Task: estimate the PET-MAD-S 1.6+D3(BJ) (machine-learned potential) result for Ga1 Ir1 Li1 Nb1 (space group #216).
Answer: E_form -0.6 eV per atom

Task: estimate the HSE06 result for Ba1 O6 Pd1 Pt2 (space group #65).
Answer: E_form -1.0 eV per atom

Q: What does optB88-vdW give for Pd2 Pt1 S4 Se1 Te1 (space group #1)?
A: The E_form is -0.4 eV per atom.

Q: What does r2SCAN+D3(BJ)-ATM give for BaPdO3 (space group C2/m)?
A: The E_form is -1.7 eV per atom.